uncovered (110) face of molybdenum, surface Mo atom (bonded to 10 Mo, and to C of the adsorbate; level with the adsorbate-free surface's top heavy atom) beside the adsorbed product of the step Ru(dmbd)(CO)3 → Ru(dmbd)(CO)2* + CO* (dmbd = 2,3-dimethylbutadiene), coverage 0.89 per nm²
functional: RPBE ΔSCF on r2SCAN+rVV10 geometries
remark: its lab check passed, but had no case like this; the product may have lower forms
binding energy of the Mo 3d5/2 photoemission line (zero at the Fermi level, calibrated using one measured line): 227.73 eV
Mo 3d5/2 BE shift from the substrate signal: -0.16 eV